## homogeneous gas reaction in which TiCl4 and Al(CH3)3 swap ligands to yield Ti(CH3)Cl3 and Al(CH3)2Cl
ωB97X-D3(BJ) results
entropy of reaction at 298 K and 1 bar: 18.3 J/(mol K)
ΔZPE_rxn: 0.1 kJ/mol

## gaseous Mo(O)H2, name: dihydridooxomolybdenum
binary-encounter-Bethe (BEB) theory on Hartree-Fock orbitals with an ωB97M-V threshold results
remark: not checked against measurements; Hartree-Fock's electronic state may differ from DFT's
total electron-impact ionization cross section at 70 eV: 6.57 Å²
total electron-impact ionization cross section at 100 eV: 6.48 Å²
total electron-impact ionization cross section at 200 eV: 5.30 Å²
total electron-impact ionization cross section at 500 eV: 3.21 Å²
total electron-impact ionization cross section at 1000 eV: 1.97 Å²

## TiC (space group Fm-3m), randomly placed Si atoms on Ti sites, 2.9 per 100 lattice sites, or 6% of the Ti sites
PBEsol results
root-mean-square displacement of atoms from their ideal lattice positions: 0.03 Å
largest principal strain against the perfect crystal at equal volume (in any cell, uncertain by up to 2 points): 0.1 %

## hydrogenated amorphous silicon carbonitride (a-SiCN:H, 39 at.% H, Si36N22C28H54 cell), reaction Si-C + HBr → Si-Br + H-C of one molecule with one Si-C bond, scission of a representative 1.89 Å bond, with 3 N and 1 C around the attacked silicon and 2 H and 2 Si around the leaving carbon, whose other bonds lie 107°, 110° and 115° from it
r²SCAN+rVV10 results
remark: this method missed its lab check on reaction energies; the glass is a bond-switching model; the molecule splits at another bond first
reaction free energy (25 °C, 1 bar of each gas): 1.34 eV
reaction free energy (400 °C, 1 bar of each gas): 1.94 eV
reaction free energy (900 °C, 1 bar of each gas): 2.72 eV